Calculated properties

LDA gives a neutral Nb-on-Mo antisite in Nb2MoSi2 (P4/mbm) (30-atom cell) an electronic density of states near the Fermi level (within about 0.4 eV) of 0.634 states/eV per atom.